According to harmonic transition-state theory on optB88-vdW//rev-vdW-DF2, the decomposition of surface-bound CH3CH to surface-bound CH3 and CH on silicon-terminated NbSi2(10-12) (remark: the same calculation in rev-vdW-DF2 missed its lab check on barriers) has a lg(k_fwd/s⁻¹) at 200 °C of -5.4, a lg(k_fwd/s⁻¹) at 300 °C of -2.2, a lg(k_fwd/s⁻¹) at 400 °C of 0.1 and a log10 of the reverse rate constant in s⁻¹ at 300 °C, per site at unit coverages of -6.6. At the a collision-limit estimate on ωB97M-V//PBE0-D3(BJ) level, the gas-phase reaction BiEt2 → BiEt + Et (remark: not checked against measurements) shows an upper limit of log10 k∞ (k∞ in s⁻¹) at 200 °C of 2.4, an upper limit of log10 k∞ (k∞ in s⁻¹) at 300 °C of 5.4 and an upper limit of log10 k∞ (k∞ in s⁻¹) at 400 °C of 7.5. At the r2SCAN+rVV10 level, HI on fluorinated m-HfO2(-111), surface F density 18.3 × 10¹⁴ cm⁻² (adsorbed without dissociation, 0.76/nm²) (remark: not checked against measurements; the surface is metastable, as it has a lower form; a bond of the surface opens) shows an energy of adsorption, negative when adsorption is favorable of -0.39 eV. According to r2SCAN-D4/SMD//B3LYP-D4 with no outer waters and a literature proton hydration energy, the aqueous conversion of Hf(OH)4(H2O)2, H2PO2⁻ and H⁺ into Hf(H2PO2)(OH)3(H2O)2 plus H2O (ligand, in any protonation state: hypophosphite) (remark: not checked against measurements, and ωB97M-V/SMD's mean absolute error on binding constants is 8.1 log units) has a log_10 K (25 °C) of 12.7. At the r2SCAN meta-GGA level, Zn-Hf co-doped wurtzite AlN with 25% Zn and 25% Hf on the cation sites (fully relaxed, single Al24Zn12Hf12N48 SQS) (remark: the same calculation in r2SCAN+rVV10 missed its lab check) shows a thickness-extensional coupling factor squared, k_t² of 20.8 %. At the HSE06 on r2SCAN+rVV10 geometries level, antipolar ZrO2 (orthorhombic, Pbca, No. 61) with cation-site occupancies of 6.25% La and 3.12% Ti and a compensating O-site vacancy fraction of 1.56% (fully relaxed, single Zr29La2TiO63 SQS) (remark: not checked against measurements) shows a shift of the highest occupied level from its position in the polar Pca2_1 phase, using anion alignment of -0.04 eV and a lowest unoccupied level relative to that of the polar Pca21 phase, aligned at the anions of 0.04 eV. At the r2SCAN ΔSCF on r2SCAN+rVV10 geometries level, a Zr atom (in C9H17N2Zr; bonded to 2 N and 5 C, and to O of the surface) of reacted ZrCp(NMe2)3 (split into C9H17N2Zr (on O) and C2H6N (on Si)) on dried non-crystalline SiO2 with strained, surface-exposed Si and free OH at an areal density of 1.4 nm⁻² (coverage = 0.69/nm2) (remark: its lab check passed, but had no case like this; one small patch, and a learned potential made the glass; the surface is metastable, as it has a lower form; its calibration, in a metal, may not carry over; other products may be lower; less sure for a transition metal in a compound) shows a BE(Zr 3d5/2) relative to E_vac of the surface prior to adsorption (single-line experimental calibration) of 186.05 eV. According to LAK on r2SCAN geometries, a Ga atom (bonded to 4 O; 3.96 Å from the defect) at an O vacancy (charge 0; the missing O was bonded to 3 Ga; nearest metals Ga at 1.6 Å, Ga at 1.7 Å, Ga at 2.4 Å, Ga at 2.8 Å and Ga at 3.2 Å) in amorphous 1:4:1 indium-gallium-zinc oxide (remark: such values missed their lab check; a learned potential made the glass) has a ⁷¹Ga quadrupolar coupling constant C_Q of 23.0 MHz. At the optB88-vdW//rev-vdW-DF2 level, the loss of one H atom from adsorbed CH3OH to the Al/Co-terminated CoAl(110) surface, leaving CH2OH* and H* (remark: the same calculation in rev-vdW-DF2 missed its lab check) shows an activation energy from the adsorbed reactant of 0.75 eV and a transition-state energy referenced to the vapour-phase reactant of 0.09 eV. At the harmonic transition-state theory on optB88-vdW//rev-vdW-DF2 level, the reaction Co(iPr-amd)* + H* → Co* + HiPr-amd* on Co/Si-terminated CoSi(100) (HiPr-amd: N,N'-diisopropylacetamidine, iPr-amd: N,N'-diisopropylacetamidinate) (remark: the same calculation in rev-vdW-DF2 missed its lab check on barriers; only an estimate, as no saddle converged) shows a base-10 logarithm of the per-site forward rate constant in s⁻¹ at 200 °C and unit coverages of -6.5, a base-10 logarithm of the per-site forward rate constant in s⁻¹ at 300 °C and unit coverages of -2.9, a base-10 logarithm of the per-site forward rate constant in s⁻¹ at 400 °C and unit coverages of -0.3 and a log10 of the reverse rate constant in s⁻¹ at 300 °C, per site at unit coverages of 4.1. According to transition-state theory on r2SCAN+rVV10, trimethylindium adsorbed on bare TiN(100) (1.16 nm² cell) (remark: not checked against measurements) has an Arrhenius activation energy for molecular desorption (250 °C) of 1.39 eV, a lg(A/s⁻¹) for desorption of the undissociated molecule, T = 250 °C of 18.1, a log10 of the first-order rate constant for molecular desorption in s⁻¹ at 150 °C of 1.6, a log10 of the first-order rate constant for molecular desorption in s⁻¹ at 250 °C of 4.8, a log10 of the first-order rate constant for molecular desorption in s⁻¹ at 350 °C of 6.9 and a log10 of the first-order rate constant for molecular desorption in s⁻¹ at 450 °C of 8.4. According to binary-encounter-Bethe (BEB) theory on Hartree-Fock orbitals with an ωB97M-V threshold, gaseous SiO(OH)2 (name: dihydroxooxosilicon) (remark: not checked against measurements) has a total electron impact ionisation cross-section at 100 eV of 7.37 Å², a total electron impact ionisation cross-section at 200 eV of 6.29 Å², a total electron impact ionisation cross-section at 500 eV of 3.91 Å² and a total electron impact ionisation cross-section at 1000 eV of 2.42 Å². At the r2SCAN+rVV10 level, a (11-20)-cut slab of B4 (wurtzite, P63mc) GaN with 11 cationic layers and vacuum on both sides (without adsorbed species) (remark: not checked against measurements) shows a mean bond distance from surface N to its 3 nearest-neighbor cations of 1.87 Å and an avg. Bader charge of surface N (CN = 3) of -1.53 e. At the r2SCAN+rVV10//rev-vdW-DF2 level, Al(CH3)F(ads) → Al(CH3)(ads) + F(ads) on the Mo(111) surface (remark: this method puts whole depositions too far uphill) shows a reaction energy at infinite separation of the adsorbed species of 0.47 eV. At the r2SCAN meta-GGA level, As6Mg4Rh7 [Im-3m, cubic] (DFT-r2SCAN optimised crystal structure) shows an average Fermi velocity of 3.70 ×10⁵ m/s. At the DFT (PBEsol) level, polar orthorhombic (Pca21) HfO2 with Ca on 3.12% of the cation sites and compensating vacancies on 1.56% of the O sites (stress-free, one Hf31CaO63 SQS, monodomain, 1 = long axis, 3 = polarization direction with fluorite as the nonpolar reference) (remark: not checked against measurements) shows an elastic stiffness C11 of 376 GPa, an elastic stiffness C22 of 382 GPa, an elastic stiffness C33 of 380 GPa, an elastic stiffness C23 of 128 GPa, an elastic stiffness C13 of 118 GPa and an elastic stiffness C12 of 149 GPa.